Computed values

According to PW91, CuSn3O4 in Fmm2 has a net magnetic moment μ of 0.00 Bohr magnetons per atom.

At the DFT (PBEsol) level, BaCrSb2 in I4/mmm (-2.25% uniaxial strain along [001]) shows a net magnetic moment μ of 0.00 Bohr magnetons per atom.

At the HSEsol level, Li2MnO2 in Immm (remark: not the ground state; doubtful: the run may have ended in a false, metastable or unconverged electronic or spin state) shows a net magnetic moment μ of 0.60 Bohr magnetons per atom.

According to DFT (PBE), Tl2LiFeF6 in P-3m1 has a net magnetic moment μ of 0.50 Bohr magnetons per atom.